Relaxed structures from a DFT study of acetic acid adsorbed on AlN(10-10), with one F on each top Al and one H on each top N

They can include metastable forms and reference structures, such as a clean host or a free molecule. Learned potentials proposed many of the starting structures, and made any amorphous part.

A slab (Al48C2F12H16N48O2), relaxed in r2SCAN+rVV10 with the first 60 atoms held:
128
Lattice="10.556 0 0 -4.6852 8.7729 0 0 0 33" pbc="T T F"
F 1.662 0.183 5
F 4.399 1.645 5
F 7.137 3.107 5
F -0.681 4.57 5
F 2.057 6.031 5
F 4.794 7.494 5
H 8.136 1.237 5.637
H 0.318 2.699 5.636
H 3.056 4.161 5.636
H 5.794 5.623 5.637
H -2.025 7.085 5.637
H 0.713 8.548 5.637
Al 1.38 0.71 6.552
N 8.307 0.917 6.597
Al 4.118 2.172 6.552
N 0.489 2.379 6.597
Al 6.856 3.635 6.552
N 3.227 3.841 6.597
Al -0.963 5.097 6.552
N 5.964 5.304 6.597
Al 1.775 6.559 6.552
N -1.854 6.766 6.597
Al 4.513 8.021 6.552
N 0.884 8.228 6.597
Al 6.636 0.751 7.45
Al -1.182 2.213 7.45
Al 1.556 3.675 7.45
Al 4.294 5.137 7.45
Al -3.524 6.599 7.45
Al -0.787 8.061 7.45
N 3.015 0.944 7.467
N 5.753 2.406 7.467
N -2.066 3.868 7.467
N 0.672 5.33 7.467
N 3.41 6.792 7.467
N -4.408 8.254 7.467
N 6.924 0.213 9.236
N -0.894 1.675 9.236
N 1.843 3.137 9.236
N 4.581 4.599 9.236
N -3.237 6.062 9.236
N -0.499 7.524 9.236
Al 0 0 9.25
Al 2.738 1.462 9.25
Al 5.476 2.924 9.25
Al -2.342 4.386 9.25
Al 0.395 5.848 9.25
Al 3.133 7.311 9.25
Al 5.278 0.001 10.14
Al 8.015 1.463 10.14
Al 0.197 2.925 10.14
Al 2.935 4.387 10.14
Al 5.673 5.849 10.14
Al -2.146 7.311 10.14
N 1.646 0.213 10.15
N 4.383 1.675 10.15
N 7.121 3.137 10.151
N -0.697 4.6 10.151
N 2.041 6.062 10.15
N 4.779 7.524 10.15
Al 1.369 0.732 11.94
N 8.293 0.944 11.932
Al 4.106 2.194 11.94
N 0.474 2.406 11.932
Al 6.844 3.655 11.94
N 3.212 3.868 11.929
Al -0.974 5.118 11.94
N 5.95 5.33 11.93
Al 1.763 6.581 11.938
N -1.868 6.792 11.93
Al 4.501 8.042 11.94
N 0.869 8.255 11.929
Al 6.647 0.731 12.829
N 3.015 0.947 12.845
Al -1.169 2.19 12.835
N 5.752 2.405 12.841
Al 1.568 3.655 12.829
N -2.064 3.864 12.841
Al 4.303 5.119 12.828
N 0.673 5.33 12.841
Al -3.516 6.582 12.829
N 3.407 6.793 12.841
Al -0.777 8.045 12.828
N -4.409 8.257 12.837
Al -0.004 0.009 14.628
N 6.924 0.214 14.614
Al 2.727 1.479 14.634
N -0.888 1.671 14.631
Al 5.463 2.946 14.624
N 1.843 3.136 14.617
Al 8.199 4.41 14.62
N 4.577 4.596 14.61
Al 0.383 5.874 14.621
N 7.318 6.06 14.613
Al 3.122 7.33 14.628
N -0.497 7.528 14.61
N 1.668 0.185 15.467
Al 8.021 1.445 15.527
N 4.401 1.651 15.484
Al 0.207 2.919 15.518
N 7.135 3.114 15.469
Al 2.946 4.37 15.525
N -0.687 4.579 15.465
Al 5.682 5.829 15.525
N 2.05 6.035 15.479
Al -2.135 7.291 15.526
N 4.787 7.488 15.456
Al 0.604 8.754 15.526
H 1.431 0.395 16.449
H 4.231 1.971 16.444
H 6.962 3.434 16.428
H -0.859 4.905 16.422
H 1.878 6.357 16.438
H 4.732 7.795 16.437
F 8.245 0.993 17.115
F 0.471 2.549 17.135
F 3.208 3.851 17.087
F 5.938 5.257 17.071
F -1.81 6.741 17.064
F 0.893 8.235 17.084
O 6.066 8.405 17.82
H 0.129 1.749 18.659
C 5.565 8.722 18.89
O -0.245 1.182 19.365
H 5.066 6.753 19.502
H 3.74 7.938 19.558
C 4.804 7.777 19.755
H 4.978 7.984 20.808

A slab (Al48C2F12H16N48O2), relaxed in r2SCAN+rVV10 with the first 60 atoms held:
128
Lattice="10.556 0 0 -4.6852 8.7729 0 0 0 33" pbc="T T F"
F 1.662 0.183 5
F 4.399 1.645 5
F 7.137 3.107 5
F -0.681 4.57 5
F 2.057 6.031 5
F 4.794 7.494 5
H 8.136 1.237 5.637
H 0.318 2.699 5.636
H 3.056 4.161 5.636
H 5.794 5.623 5.637
H -2.025 7.085 5.637
H 0.713 8.548 5.637
Al 1.38 0.71 6.552
N 8.307 0.917 6.597
Al 4.118 2.172 6.552
N 0.489 2.379 6.597
Al 6.856 3.635 6.552
N 3.227 3.841 6.597
Al -0.963 5.097 6.552
N 5.964 5.304 6.597
Al 1.775 6.559 6.552
N -1.854 6.766 6.597
Al 4.513 8.021 6.552
N 0.884 8.228 6.597
Al 6.636 0.751 7.45
Al -1.182 2.213 7.45
Al 1.556 3.675 7.45
Al 4.294 5.137 7.45
Al -3.524 6.599 7.45
Al -0.787 8.061 7.45
N 3.015 0.944 7.467
N 5.753 2.406 7.467
N -2.066 3.868 7.467
N 0.672 5.33 7.467
N 3.41 6.792 7.467
N -4.408 8.254 7.467
N 6.924 0.213 9.236
N -0.894 1.675 9.236
N 1.843 3.137 9.236
N 4.581 4.599 9.236
N -3.237 6.062 9.236
N -0.499 7.524 9.236
Al 0 0 9.25
Al 2.738 1.462 9.25
Al 5.476 2.924 9.25
Al -2.342 4.386 9.25
Al 0.395 5.848 9.25
Al 3.133 7.311 9.25
Al 5.278 0.001 10.14
Al 8.015 1.463 10.14
Al 0.197 2.925 10.14
Al 2.935 4.387 10.14
Al 5.673 5.849 10.14
Al -2.146 7.311 10.14
N 1.646 0.213 10.15
N 4.383 1.675 10.15
N 7.121 3.137 10.151
N -0.697 4.6 10.151
N 2.041 6.062 10.15
N 4.779 7.524 10.15
Al 1.369 0.731 11.939
N 8.293 0.944 11.93
Al 4.106 2.194 11.939
N 0.474 2.406 11.93
Al 6.843 3.656 11.941
N 3.212 3.868 11.929
Al -0.973 5.119 11.94
N 5.95 5.331 11.932
Al 1.764 6.581 11.938
N -1.869 6.792 11.932
Al 4.502 8.042 11.939
N 0.869 8.255 11.929
Al 6.645 0.734 12.828
N 3.015 0.944 12.841
Al -1.172 2.196 12.829
N 5.749 2.408 12.845
Al 1.566 3.658 12.828
N -2.067 3.87 12.837
Al 4.304 5.116 12.829
N 0.673 5.333 12.841
Al -3.513 6.576 12.835
N 3.41 6.791 12.84
Al -0.776 8.042 12.829
N -4.406 8.252 12.84
Al -0.011 0.025 14.619
N 6.918 0.213 14.61
Al 2.726 1.484 14.624
N -0.893 1.675 14.613
Al 5.467 2.942 14.634
N 1.847 3.139 14.61
Al -2.348 4.394 14.628
N 4.582 4.599 14.617
Al 0.385 5.869 14.628
N 7.318 6.054 14.63
Al 3.119 7.335 14.62
N -0.501 7.524 14.615
N 1.657 0.189 15.469
Al 8.026 1.443 15.526
N 4.393 1.648 15.484
Al 0.209 2.906 15.526
N 7.131 3.104 15.467
Al 2.943 4.368 15.525
N -0.672 4.572 15.457
Al 5.672 5.838 15.517
N 2.057 6.039 15.479
Al -2.134 7.297 15.527
N 4.79 7.505 15.464
Al 0.602 8.754 15.526
H 1.487 0.511 16.428
H 4.222 1.967 16.444
H 7.09 3.417 16.448
H -0.896 4.793 16.437
H 1.886 6.362 16.438
H 4.614 7.828 16.422
F 8.303 0.866 17.064
F 0.543 2.373 17.07
F 3.228 3.862 17.087
F 5.833 5.414 17.134
F -1.887 6.855 17.115
F 0.872 8.225 17.084
O 8.408 4.009 17.82
H 6.681 5.243 18.653
C -2.145 4.584 18.899
O 7.351 5.222 19.368
H -0.248 3.875 19.533
H -0.48 5.635 19.619
C -0.952 4.663 19.788
H -1.24 4.617 20.836

A slab (Al48C2F12H16N48O2), relaxed in r2SCAN+rVV10 with the first 60 atoms held:
128
Lattice="10.556 0 0 -4.6852 8.7729 0 0 0 33" pbc="T T F"
F 1.662 0.183 5
F 4.399 1.645 5
F 7.137 3.107 5
F -0.681 4.57 5
F 2.057 6.031 5
F 4.794 7.494 5
H 8.136 1.237 5.637
H 0.318 2.699 5.636
H 3.056 4.161 5.636
H 5.794 5.623 5.637
H -2.025 7.085 5.637
H 0.713 8.548 5.637
Al 1.38 0.71 6.552
N 8.307 0.917 6.597
Al 4.118 2.172 6.552
N 0.489 2.379 6.597
Al 6.856 3.635 6.552
N 3.227 3.841 6.597
Al -0.963 5.097 6.552
N 5.964 5.304 6.597
Al 1.775 6.559 6.552
N -1.854 6.766 6.597
Al 4.513 8.021 6.552
N 0.884 8.228 6.597
Al 6.636 0.751 7.45
Al -1.182 2.213 7.45
Al 1.556 3.675 7.45
Al 4.294 5.137 7.45
Al -3.524 6.599 7.45
Al -0.787 8.061 7.45
N 3.015 0.944 7.467
N 5.753 2.406 7.467
N -2.066 3.868 7.467
N 0.672 5.33 7.467
N 3.41 6.792 7.467
N -4.408 8.254 7.467
N 6.924 0.213 9.236
N -0.894 1.675 9.236
N 1.843 3.137 9.236
N 4.581 4.599 9.236
N -3.237 6.062 9.236
N -0.499 7.524 9.236
Al 0 0 9.25
Al 2.738 1.462 9.25
Al 5.476 2.924 9.25
Al -2.342 4.386 9.25
Al 0.395 5.848 9.25
Al 3.133 7.311 9.25
Al 5.278 0.001 10.14
Al 8.015 1.463 10.14
Al 0.197 2.925 10.14
Al 2.935 4.387 10.14
Al 5.673 5.849 10.14
Al -2.146 7.311 10.14
N 1.646 0.213 10.15
N 4.383 1.675 10.15
N 7.121 3.137 10.151
N -0.697 4.6 10.151
N 2.041 6.062 10.15
N 4.779 7.524 10.15
Al 1.368 0.731 11.94
N 8.293 0.944 11.929
Al 4.107 2.194 11.94
N 0.475 2.406 11.932
Al 6.844 3.657 11.939
N 3.211 3.868 11.932
Al -0.974 5.118 11.94
N 5.95 5.331 11.929
Al 1.764 6.58 11.939
N -1.868 6.793 11.93
Al 4.502 8.043 11.939
N 0.87 8.255 11.93
Al 6.646 0.734 12.828
N 3.013 0.946 12.837
Al -1.172 2.192 12.829
N 5.753 2.409 12.842
Al 1.568 3.652 12.835
N -2.066 3.867 12.841
Al 4.305 5.118 12.829
N 0.674 5.327 12.84
Al -3.516 6.583 12.829
N 3.411 6.792 12.841
Al -0.777 8.045 12.829
N 6.145 8.257 12.845
Al -0.008 0.018 14.635
N 6.928 0.215 14.609
Al 2.733 1.47 14.628
N -0.894 1.675 14.617
Al 5.465 2.945 14.629
N 1.843 3.13 14.631
Al 8.199 4.411 14.62
N 4.58 4.6 14.614
Al 0.384 5.874 14.619
N 7.314 6.062 14.61
Al 3.122 7.333 14.623
N -0.498 7.524 14.612
N 1.656 0.18 15.468
Al 8.024 1.444 15.525
N 4.408 1.648 15.457
Al 0.196 2.914 15.517
N 7.138 3.115 15.479
Al 2.946 4.374 15.527
N -0.686 4.581 15.464
Al 5.682 5.829 15.527
N 2.052 6.038 15.468
Al -2.134 7.292 15.526
N 4.788 7.496 15.484
Al 0.604 8.754 15.525
H 1.614 0.494 16.45
H 4.184 1.864 16.438
H 6.966 3.438 16.438
H -0.861 4.904 16.422
H 1.882 6.36 16.428
H 4.617 7.815 16.444
F 8.307 0.937 17.087
F 0.353 2.488 17.134
F 3.197 3.939 17.115
F 5.952 5.299 17.084
F -1.858 6.716 17.064
F 0.937 8.223 17.07
O 2.931 1.106 17.822
H 1.194 2.319 18.663
C 2.944 1.71 18.886
O 1.877 2.329 19.364
H 4.874 1.071 19.496
H 4.598 2.828 19.52
C 4.157 1.851 19.739
H 3.898 1.838 20.796

A slab (Al48C2F12H16N48O2), relaxed in r2SCAN+rVV10 with the first 60 atoms held:
128
Lattice="10.556 0 0 -4.6852 8.7729 0 0 0 33" pbc="T T F"
F 1.662 0.183 5
F 4.399 1.645 5
F 7.137 3.107 5
F -0.681 4.57 5
F 2.057 6.031 5
F 4.794 7.494 5
H 8.136 1.237 5.637
H 0.318 2.699 5.636
H 3.056 4.161 5.636
H 5.794 5.623 5.637
H -2.025 7.085 5.637
H 0.713 8.548 5.637
Al 1.38 0.71 6.552
N 8.307 0.917 6.597
Al 4.118 2.172 6.552
N 0.489 2.379 6.597
Al 6.856 3.635 6.552
N 3.227 3.841 6.597
Al -0.963 5.097 6.552
N 5.964 5.304 6.597
Al 1.775 6.559 6.552
N -1.854 6.766 6.597
Al 4.513 8.021 6.552
N 0.884 8.228 6.597
Al 6.636 0.751 7.45
Al -1.182 2.213 7.45
Al 1.556 3.675 7.45
Al 4.294 5.137 7.45
Al -3.524 6.599 7.45
Al -0.787 8.061 7.45
N 3.015 0.944 7.467
N 5.753 2.406 7.467
N -2.066 3.868 7.467
N 0.672 5.33 7.467
N 3.41 6.792 7.467
N -4.408 8.254 7.467
N 6.924 0.213 9.236
N -0.894 1.675 9.236
N 1.843 3.137 9.236
N 4.581 4.599 9.236
N -3.237 6.062 9.236
N -0.499 7.524 9.236
Al 0 0 9.25
Al 2.738 1.462 9.25
Al 5.476 2.924 9.25
Al -2.342 4.386 9.25
Al 0.395 5.848 9.25
Al 3.133 7.311 9.25
Al 5.278 0.001 10.14
Al 8.015 1.463 10.14
Al 0.197 2.925 10.14
Al 2.935 4.387 10.14
Al 5.673 5.849 10.14
Al -2.146 7.311 10.14
N 1.646 0.213 10.15
N 4.383 1.675 10.15
N 7.121 3.137 10.151
N -0.697 4.6 10.151
N 2.041 6.062 10.15
N 4.779 7.524 10.15
Al 1.369 0.732 11.941
N 8.292 0.944 11.93
Al 4.106 2.194 11.941
N 0.475 2.406 11.93
Al 6.844 3.655 11.94
N 3.213 3.869 11.929
Al -0.973 5.119 11.94
N 5.949 5.33 11.928
Al 1.765 6.581 11.941
N -1.867 6.793 11.929
Al 4.501 8.043 11.941
N 0.87 8.255 11.929
Al 6.647 0.73 12.83
N 3.015 0.945 12.846
Al -1.17 2.192 12.829
N 5.752 2.405 12.843
Al 1.568 3.655 12.829
N -2.064 3.866 12.841
Al 4.304 5.119 12.829
N 0.673 5.331 12.843
Al -3.515 6.581 12.823
N 3.41 6.793 12.847
Al -0.776 8.043 12.828
N -4.409 8.256 12.841
Al -0.009 0.016 14.63
N 6.923 0.212 14.613
Al 2.726 1.483 14.634
N -0.893 1.673 14.614
Al 5.465 2.944 14.628
N 1.845 3.139 14.612
Al -2.354 4.406 14.623
N 4.582 4.599 14.612
Al 0.387 5.869 14.627
N -3.236 6.06 14.602
Al 3.126 7.332 14.637
N -0.498 7.522 14.613
N 1.661 0.187 15.476
Al 8.025 1.443 15.523
N 4.399 1.649 15.484
Al 0.209 2.907 15.522
N 7.136 3.112 15.475
Al 2.947 4.367 15.527
N -0.685 4.576 15.476
Al 5.687 5.83 15.52
N 2.055 6.035 15.484
Al -2.138 7.293 15.507
N 4.795 7.495 15.482
Al 0.604 8.754 15.527
H 4.228 1.969 16.444
H 6.967 3.43 16.436
H -0.851 4.884 16.44
H 1.884 6.353 16.445
H 1.464 0.446 16.452
H 4.686 7.805 16.457
F 8.279 0.942 17.088
F 0.482 2.425 17.09
F 3.239 3.844 17.078
F 6.007 5.299 17.067
F -1.902 6.755 17.074
F 0.871 8.216 17.078
H -3.546 7.275 18.179
O -4.166 8.027 18.203
H -0.267 1.562 19.136
H 9.012 0.41 19.445
C -4.277 8.36 19.535
C 10.013 0.711 19.757
O -3.651 7.765 20.367
H 10.014 0.979 20.809
